Simulation summary

DFT-r2SCAN predicts that a neutral P_Sb center (next to 4 Ga) in ordered In0.125Ga0.875P0.75Sb0.25 (Pm) (calculated in a cell of 32 atoms) has a theoretical widest gap near the Fermi level of 0.865 eV and a theoretical gap between filled and empty levels of 0.865 eV.
r2SCAN+rVV10 predicts that the (110) surface of V2WFe (Fm-3m) (8.3 Å film) (remark: doubtful) has a density of states within about 0.2 eV of the Fermi level of 0.837 states/eV per atom.
r2SCAN+SOC predicts that a Nb_La center in T′-phase lanthanum cuprate (1/10 substitution) (remark: doubtful: it includes the strain energy of another functional's geometry) has a substitution energy of 0.66 eV.
DFT (LDA) gives In3Ir (P42/mnm) a density of states within about 0.4 eV of the Fermi level of 0.336 states/eV per atom.
PET-OMAD-S (machine-learned potential) predicts that Rh3Mg2Si (Cmmm) has a shear modulus (Hill average) of 78.27 GPa, a Young's modulus (Hill average) of 200.3 GPa, a Poisson's ratio (Hill average) of 0.280, a longitudinal speed of sound in a polycrystal of 5.731 km/s, a transverse speed of sound in a polycrystal of 3.170 km/s and an elastic Debye temperature of 439.5 K.
DFT-HSE06 predicts that Sn6InNi4(100) surface (I-42m) (10.1-Å-thick slab) (remark: doubtful: it includes the strain energy of another functional's geometry) has a surface energy of 0.81 J/m².
DFT-HSE06 predicts that Hf2ZnC (R-3m) has a theoretical band gap of 0.00 eV.
DFT (LDA) gives P substituting for N (next to 1 Ti and 5 Zr) in Zr3TiN4 (I4/mmm) (1 in 16) (remark: doubtful: it includes the strain energy of another functional's geometry) a substitution energy of 4.33 eV.
mBEEF predicts that ordered SnSe0.5S0.5 (Pm) (remark: doubtful: it includes the strain energy of another functional's geometry) has an energy of mixing from SnSe and SnS in the Cmcm structure of 2.052 meV/atom.
r2SCAN+D4 gives a neutral H_i center in HgCu2O4 (I41/amd) (relative to the pure elements, supercell of 28 atoms) a formation energy of -0.87 eV.
r2SCAN+D3(BJ) gives Al substituting for Ti in MgTiTa2O8 (C2) (1 in 4) a net spin moment of the cell of 1 μB and a largest spin moment on one atom of 0.195 μB.
r2SCAN+SOC gives Zr3PtCu2Al3 (P31m) a density of states within about 0.4 eV of the Fermi level of 0.490 states/eV per atom.
DFT-r2SCAN predicts that Sn2MgAs2(11-20) surface (R-3m) (8.1-Å-thick slab) has an electron affinity of 4.48 eV.
DFT (LDA) predicts that a neutral Se_Pd center in a sheet of Pd2Se3 (20-atom cell, Pd-rich growth conditions) (remark: doubtful: it includes the strain energy of another functional's geometry) has a formation energy of 1.67 eV.
DFT-HSE06 gives a film with its surfaces parallel to the (001) planes of ZnNaCsS2 (film thickness ~8 Å, plane indexed on the ordered lattice, Se replacing the outermost S atoms) an electron affinity of 2.19 eV.
r2SCAN+SOC gives the (101) surface of NbIr (P4/mmm) (11.4 Å film) (remark: doubtful: the cells may differ in a second way, such as a distortion that only some of them made, so their differences needn't come from the stated change) a work function of 4.25 eV.
DFT-r2SCAN gives a neutral V_Cr center (3-fold site) in Cr5B2Ge (I4/mcm) (relative to the pure elements, supercell of 32 atoms) a formation energy of 1.13 eV.
vdW-DF3-opt1 gives the (110) surface of Pd2AuZn (Fm-3m) (11.0 Å film) (remark: doubtful: it includes the strain energy of another functional's geometry) a surface energy of 1.45 J/m².
DFT-PBEsol predicts that AuPdCo2La4C2 (I4/mmm) has a transverse speed of sound in a polycrystal of 2.158 km/s and an elastic Debye temperature of 265.8 K.
PET-OMAD-S (machine-learned potential) predicts that the (110) surface of Ba2Pt3 (Cmce) (4.9 Å film) has a surface energy of 0.96 J/m².
r2SCAN+SOC gives a neutral V_Ca center in Rh2CaGe2 (I4/mmm) (relative to the pure elements, supercell of 25 atoms) (remark: doubtful: it includes the strain energy of another functional's geometry) a formation energy of 3.34 eV.
DFT-r2SCAN gives CuNiBa6 (P-31c) a density of states within about 0.4 eV of the Fermi level of 0.936 states/eV per atom.
DFT-HSE06 predicts that ZnPd2Ba6(11-20) surface (P-31m) (7.9-Å-thick slab) (remark: doubtful: it includes the strain energy of another functional's geometry) has a surface energy of 0.42 J/m².
DFT-PBEsol gives Sn2Pd4Ca(101) surface (I4/mcm) (8.7-Å-thick slab) a surface energy of 1.27 J/m².